## Ruddlesden-Popper Ba2PbO4 (I4/mmm)
r²SCAN+rVV10 results
bulk modulus: 102 GPa